According to r2SCAN meta-GGA, interstitial O near the interface of Al2O3 on cation-terminated In0.5Ga0.5As(001) (9.0 Å into the In0.5Ga0.5As from interface 2, the lower cation-terminated (001) face of In0.5Ga0.5As against Al2O3, bonded to 1 As + 1 Ga at charge 0, bonded to 2 Ga + 2 In at charge -2) (remark: one site in one model; one charge is only metastable; its depth differs with its charge; the same calculation in HSE06 missed its lab check) has a (0/-2) charge transition level above the VBM of In0.5Ga0.5As of 0.80 eV.